CaSn$_{2}$Bi$_{2}$ intermetallic (space group Cmcm), (001) face, 6.9-Å-thick slab by HSE06 -> workfunction 3.8 eV
vanadium palladium telluride VPdTe$_{4}$ (space group Cm), sheet, 1 monolayer by HSE06+D3(BJ) (remark: doubtful) -> workfunction 4.8 eV